DFT results

densified amorphous SiO2, reaction Si-O + H2 → Si-H + H-O of one molecule with one Si-O bond, lowest found in a search over such bonds; rev-vdW-DF2 on r2SCAN+rVV10 geometries (remark: barely checked against measurements; the glass is a bond-switching model; probably about 0.2 eV too low, to judge by coupled cluster on molecules); energy of the activated complex relative to the free gas and the bare glass 1.80 eV